Calculated properties

orthorhombic Pb$_{2}$SnS$_{2}$Te in Imm2 by DFT (PBEsol) => lattice parameter a 4.250 Å, b 6.104 Å, c-axis lattice parameter 12.79 Å, mass density 7.255 g/cc, mean nearest-neighbour (NN) spacing 2.930 Å